According to PBE, a (110)-oriented surface of Hf<sub>2</sub>CN (P4/mmm, no. 123) (film thickness 6.9 Å) has a surface energy of 1.6 J/m2.
According to optB86b-vdW, a (100)-oriented surface of rutile (TiO<sub>2</sub>) (film thickness 4.6 Å) (remark: doubtful: it includes the strain energy of another functional's geometry) has a surface energy of 1.0 J/m2. In experiments on TiO2 (rutile, P42/mnm), the mean surface energy is 2.2 J/m² (anhydrous surface).
According to PBEsol, a (001)-oriented surface of SrHfO<sub>3</sub> (Pnma, no. 62) (film thickness 11.5 Å) has a surface energy of 1.3 J/m2.
According to optB88-vdW, a (100)-oriented surface of LaSi<sub>2</sub>NbO<sub>8</sub> (I-4m2, no. 119) (film thickness 3.4 Å) (remark: doubtful: it includes the strain energy of another functional's geometry) has a surface energy of 1.1 J/m2.
According to vdW-DF-cx, a (100)-oriented surface of BaSrSi<sub>4</sub> (I-4m2, no. 119) (film thickness 6.7 Å) (remark: doubtful: it includes the strain energy of another functional's geometry) has a surface energy of 1.1 J/m2.
At the PET-OMAD-S (machine-learned potential) level, a (110)-oriented surface of GaVS<sub>4</sub> (Cmcm, no. 63) (film thickness 11.3 Å) shows a surface energy of 0.8 J/m2.
According to PBEsol, a (010)-oriented surface of CdHg<sub>2</sub>Zn<sub>2</sub>Te<sub>5</sub> (Imm2, no. 44) (film thickness 4.5 Å) has a surface energy of 0.2 J/m2.
At the vdW-DF-cx level, a (100)-oriented surface of polar orthorhombic HfO<sub>2</sub> (Pca2<sub>1</sub>, no. 29) (film thickness 10.4 Å) (remark: doubtful: it includes the strain energy of another functional's geometry) shows a surface energy of 1.8 J/m2.
At the LDA level, the (11-20) surface of In2Al3P4As (R3m) (6.0 Å film) (remark: doubtful: it includes the strain energy of another functional's geometry) shows a surface energy of 1.0 J/m2.
According to PBE, the (010) surface of Ga5As3Sb2 (Cm) (4.2 Å film) has a surface energy of 0.4 J/m2.
At the PBEsol level, a (11-20)-oriented surface of Sc<sub>2</sub>TaNbN<sub>4</sub> (P-6m2, no. 187) (film thickness 4.6 Å) (remark: doubtful: it includes the strain energy of another functional's geometry) shows a surface energy of 3.2 J/m2.
At the PBE level, the (010) surface of brannerite-type CdV2O6 (C2/m) (3.5 Å film) (remark: doubtful: it includes the strain energy of another functional's geometry) shows a surface energy of 0.4 J/m2.
At the LDA level, a (11-20)-oriented surface of MAX-phase Ti<sub>2</sub>AlN (film thickness 7.5 Å) (remark: doubtful: it includes the strain energy of another functional's geometry) shows a surface energy of 2.6 J/m2.
At the LDA level, a (110)-oriented surface of Re<sub>2</sub>AlB<sub>2</sub> (Cmmm, no. 65) (film thickness 5.9 Å) (remark: doubtful: it includes the strain energy of another functional's geometry) shows a surface energy of 3.3 J/m2.
At the LDA level, the (001) surface of Ba2MnO3 (C2/c) (19.0 Å film) (remark: not the ground state; doubtful: it includes the strain energy of another functional's geometry) shows a surface energy of 0.9 J/m2.
At the EAM (force field) level, a (0001)-oriented surface of TaMo<sub>4</sub> (R-3m, no. 166) (film thickness 13.7 Å) shows a surface energy of 2.6 J/m2.